DFT results

We ran LMBJ on the rubidium tantalum chloride RbTaCl$_6$ [#166] and found that its hole mass (harmonic mean over directions) is 3.123 m_e.
When C$_6$H$_5$BrN$_2$ [#2] is calculated with EV93 (remark: doubtful), the hole mass (harmonic mean over directions) is 4.715 m_e.